{"formula": "cubic BN", "sg": "F-43m, No. 216", "case": "N-on-B antisite defect (NB), charge +1, spin 1/2, about C3v symmetry, nucleus: B with 4 N at 1.54 to 1.57 Å, 4.22 Å from the atom with the most spin, mean of 3 alike", "xc": "r²SCAN on HSE06 geometries", "quadrupole coupling eQVzz/h of ¹¹B [MHz]": 0.59, "net spin on the atom (in its Voronoi cell) [electrons]": 0.006}